First-principles data

Q: What does r²SCAN give for an In atom (bonded to 6 O; 3.58 Å from the defect) at an O vacancy holding one H (charge -1; as H on metal; the missing O was bonded to 1 In, 1 Ga and 1 Zn; nearest metals Ga at 1.7 Å, Zn at 1.9 Å, Zn at 2.9 Å, In at 3.2 Å and In at 3.6 Å) in a-InGaZnO4 at a low density of 5.24 g/cm³ (remark: not checked against measurements; a learned potential made the glass; it may ionize in a larger cell; metals trap two of the electrons, and in HSE06 such forms are almost never as stable as charge +1; without the cell's charged background, about 0.2 eV higher per unit of positive charge; with the core hole its sign may differ)?
A: The In 1s binding energy shift in the initial-state approximation, relative to the In mean in the pristine film is -0.23 eV and the initial-state chemical shift of the In 1s XPS binding energy from the same atom's defect-free value is 0.00 eV.